DFT results

Crystal  Symmetry  System  Theory  Remark  Result  measured
CdZn3O4  Cm  -1% uniaxial strain along [100]  PBE  -  a 12.26 Å; unit-cell edge length b 3.374 Å; unit-cell parameter c 5.858 Å; ρ 5.750 g/cm³; mean NN distance 2.024 Å; shortest Zn nearest-neighbour distance 1.973 Å  -
Na2ReSe4  #189  -  AM05  doubtful: it includes the strain energy of another functional's geometry  E_form -0.37 eV per atom  -
HfZrN2  #187  under biaxial strain of +0.75% in the (10-10) plane  r2SCAN  doubtful  average Fermi velocity 4.753 10⁵ m/s  -
CoZnO2  #156  under biaxial strain of -2% in the (0001) plane  LDA  not the ground state  volume 10.8 Å^3/atom  -
MgNi2Mn2O8  #64  -  PBE+U  -  net spin moment 0.00 μB per atom  -
SnB2CrO6  #2  -  r2SCAN  -  maximum atom-resolved spin moment 2.940 Bohr magnetons  -
MgCdSe2  #160  cell parameters taken from MgCdS2  PBE  -  B0 80 GPa  -
NaCl-type GaAs  -  -  PBEsol  -  mean NN distance 2.653 Å; a 5.306 Å; ⟨dNN⟩ (Ga site, 6-fold coordination) 2.653 Å  -
AsFeNi2O6  R3  -  MACE-MPA-0 (machine-learned potential)  -  volume 10.0 Å^3/atom  -
Sn2Si3Ge5  #119  under biaxial strain of +2.4% in the (001) plane  rSCAN  -  volume 24.9 Å^3/atom  -
rocksalt TlBr  -  -  HSE06  -  computed electronic band gap 2.86 eV  TlBr (CsCl type, Pm-3m): band gap 2.68 eV
Cd4S2SeTe  #47  -  PBEsol  -  volume 22.1 Å^3/atom  -
Zr2HfSiO8  #35  -  mBJ  -  directionally averaged hole effective mass (harmonic mean) 2.721 m_0  -
La2BiAlO6  #123  -  LAK  -  volume 14.5 Å^3/atom  -
CO2  P6222  -  r2SCAN  -  ρ 3.017 g/cm³; mean NN distance 1.387 Å; a 4.255 Å; unit-cell parameter c 4.635 Å; closest interatomic contact involving carbon 1.387 Å  CO2 (solid, Pa-3): density 1.53 g/cm³
SrMg  #221  -  r2SCAN  -  near-Fermi-level density of states (DOS, window half-width ≈ 0.2 eV) 0.878 states/eV per atom; average Fermi velocity 5.217 10⁵ m/s  -
W3GeSi5  #44  -  PBE  -  longest Ge bond length in the first coordination shell 2.690 Å  -
Sr2Mn17C3  #166  -  PBE  -  a 8.729 Å; unit-cell parameter c 12.50 Å  -
Sc2InN3  #164  -  PBE  -  volume 12.1 Å^3/atom  -
ScGaAlN3  Imm2  -  PBEsol  -  computed minimum direct band gap 1.995 eV  -
α-Si3N4  -  under biaxial strain of -3% in the (0001) plane  PBE  doubtful  elastic strain energy 29.08 meV per atom  -
marcasite-type RuSb2  #58  under biaxial strain of +0.75% in the (100) plane  PBE  -  softest optical mode frequency at q = 0 (negative if unstable) 84.53 cm-1  -
MgZn3O4  #156  -2.25% biaxial strain parallel to (10-10), zero out-of-plane strain  PBE  -  mean NN distance 1.968 Å; shortest O nearest-neighbour distance 1.955 Å; longest O bond length in the first coordination shell 1.990 Å  -
IrNi2  #140  -  PBE  -  near-Fermi-level density of states (DOS, window half-width ≈ 0.4 eV) 1.646 states/eV per atom; spin polarisation in the vicinity of the Fermi level -17.91 %; maximum atom-resolved spin moment 0.369 Bohr magnetons  -